Computed values

compound & symmetry & method & density [g/cm³] & mean distance to the nearest neighbour [Å] & lattice constant a [Å] & mean distance from the Sc site to its 6 nearest neighbours [Å] \\
\hline
BaSrScFeO₆ & F4̄3m, #216 & DFT-PBEsol & 5.756 & 2.065 & 7.866 & 2.074 \\